DFT results

Calculations on the copper cadmium iodide Cu2CdI4 [I-42m] with LDA yield an orientationally averaged effective hole mass (harmonic average) of 0.457 mₑ, a Voigt–Reuss–Hill shear modulus of 11.22 GPa, a modulus of elasticity (Hill average) of 29.42 GPa, an elastic stiffness coefficient c11 of 37.80 GPa and an elastic stiffness coefficient c12 of 25.29 GPa.

Calculations on the yttrium indium selenide YInSe2 [R-3m] with WC yield an orientationally averaged effective hole mass (harmonic average) of 0.188 mₑ.

With SCAN, we obtain for Mg2AsH [R-3m] (remark: doubtful) an orientationally averaged effective hole mass (harmonic average) of 0.402 mₑ.

With vdW-DF, we obtain for Ca2Au2SeTeF2 [P4mm] an orientationally averaged effective hole mass (harmonic average) of 0.822 mₑ.

Calculations on Pt2Zr2GeSi [R3m] with HLE17 yield an orientationally averaged effective hole mass (harmonic average) of 0.440 mₑ.

With LDA, we obtain for the rubidium lead hydride RbPbH2 [C2] an orientationally averaged effective hole mass (harmonic average) of 1.097 mₑ.

Calculations on Pb3CdS3Se [R3m] with r2SCAN yield an orientationally averaged effective hole mass (harmonic average) of 0.323 mₑ.

Calculations on the zinc lead tin telluride ZnPb3Sn2Te6 [C2/m] with r2SCAN (remark: doubtful) yield an orientationally averaged effective hole mass (harmonic average) of 0.108 mₑ.

With PBEsol, we obtain for Ca4GeTe5 [I4] an orientationally averaged effective hole mass (harmonic average) of 0.736 mₑ, a Voigt–Reuss–Hill shear modulus of 25.12 GPa, a modulus of elasticity (Hill average) of 62.40 GPa, an elastic stiffness coefficient c11 of 91.62 GPa and an elastic stiffness coefficient c12 of 21.55 GPa.

Calculations on ZnCdMg2SeS3 [Cm] with r²SCAN+D3(BJ) yield an orientationally averaged effective hole mass (harmonic average) of 0.515 mₑ and a ΔE_mix vs. I-42m Mg2CdZnSe4 and I-42m Mg2CdZnS4 of 3.699 meV per atom.

With TM, we obtain for Zn2GeSiN4 [I-42m] an orientationally averaged effective hole mass (harmonic average) of 1.259 mₑ.

Calculations on La2GeCN4F2 [C2/m] with vdW-DF-C09 yield an orientationally averaged effective hole mass (harmonic average) of 0.848 mₑ.

With SCAN+rVV10, we obtain for barium aluminum niobate [Fm-3m] (remark: doubtful) an orientationally averaged effective hole mass (harmonic average) of 1.220 mₑ.

Calculations on Sn2TeSe5S [Cm] with SCAN yield an orientationally averaged effective hole mass (harmonic average) of 0.646 mₑ.

With mBJ, we obtain for Mg2Zn2Se3Te [Pm] an orientationally averaged effective hole mass (harmonic average) of 0.454 mₑ.

With AM05, we obtain for Zn4SSe2Te [R3m] an orientationally averaged effective hole mass (harmonic average) of 0.243 mₑ.

With PBEsol, we obtain for In2LuAlSe5S [P1] an orientationally averaged effective hole mass (harmonic average) of 0.714 mₑ, a Voigt–Reuss–Hill shear modulus of 26.58 GPa, a modulus of elasticity (Hill average) of 70.78 GPa, a max. Γ phonon freq. (computed cell) of 311.8 cm-1, a ΔE_mix vs. R3 In2LuAlS6 and R3 In2LuAlSe6 of 0.165 meV per atom and a Voigt-Reuss-Hill Poisson ratio ν_VRH of 0.331.

Calculations on Sn2STeSe2 [Cm] with LDA (remark: doubtful) yield an orientationally averaged effective hole mass (harmonic average) of 0.519 mₑ.

With PBEsol, we obtain for Na2S3 [Fdd2] an orientationally averaged effective hole mass (harmonic average) of 1.981 mₑ.

With AM05, we obtain for rock-salt strontium oxide an orientationally averaged effective hole mass (harmonic average) of 0.831 mₑ.

With MGGAC, we obtain for the magnesium cadmium mercury sulfide MgCdHg2S4 [Cm] an orientationally averaged effective hole mass (harmonic average) of 0.389 mₑ.

Calculations on Cs2PdS2 [Immm] with PBEsol yield an orientationally averaged effective hole mass (harmonic average) of 1.081 mₑ, a Voigt–Reuss–Hill shear modulus of 15.44 GPa, a modulus of elasticity (Hill average) of 40.32 GPa, a Voigt-Reuss-Hill Poisson ratio ν_VRH of 0.306 and a longitudinal wave velocity of the polycrystalline aggregate of 3.266 km/s.

Calculations on the strontium palladium platinum hydride Sr2PdPtH8 [C2/m] with r²SCAN+D3(BJ) yield an orientationally averaged effective hole mass (harmonic average) of 0.611 mₑ, a max. Γ phonon freq. (computed cell) of 2152 cm-1 and a ΔE_mix vs. Immm SrPtH4 and Immm SrPdH4 of 0.130 meV per atom.

Calculations on BaSnS3 [C2/m] with r²SCAN+SOC (remark: doubtful) yield an orientationally averaged effective hole mass (harmonic average) of 0.647 mₑ.

With r2SCAN, we obtain for AuBiW2O8 [I-4] (remark: doubtful: two programs disagree under PBEsol) an orientationally averaged effective hole mass (harmonic average) of 5.151 mₑ.

With N12, we obtain for Ir4SbAs3Se4 [R3] an orientationally averaged effective hole mass (harmonic average) of 0.421 mₑ, a max. Γ phonon freq. (computed cell) of 264.0 cm-1 and a ΔE_mix vs. P213 IrSbSe and P213 IrAsSe of 21.44 meV per atom.

Calculations on Ga4SeSTe4 [P1] with GAM yield an orientationally averaged effective hole mass (harmonic average) of 0.428 mₑ and a ΔE_mix vs. Cc Ga2SeTe2 and Cc Ga2STe2 of 0.647 meV per atom.

Calculations on CuBSSe [Cc] with r2SCAN yield an orientationally averaged effective hole mass (harmonic average) of 0.400 mₑ, a Voigt–Reuss–Hill shear modulus of 60.70 GPa, a modulus of elasticity (Hill average) of 153.7 GPa, a Voigt-Reuss-Hill Poisson ratio ν_VRH of 0.266 and a longitudinal wave velocity of the polycrystalline aggregate of 6.175 km/s.

With r²SCAN+D3(BJ), we obtain for the gallium aluminum selenide GaAlSe3 [Cmc21] an orientationally averaged effective hole mass (harmonic average) of 0.635 mₑ.

Calculations on HfRb2F4Cl2 [C2/m] with r²SCAN+D3(BJ) (remark: doubtful) yield an orientationally averaged effective hole mass (harmonic average) of 5.824 mₑ.

Calculations on Hg3Se2Te [Imm2] with rMGGAC (remark: doubtful: the gap is so narrow that the bands may be inverted) yield an orientationally averaged effective hole mass (harmonic average) of 0.073 mₑ.

With r2SCAN, we obtain for the potassium lithium telluride KLiTe [Pnma] an orientationally averaged effective hole mass (harmonic average) of 0.671 mₑ.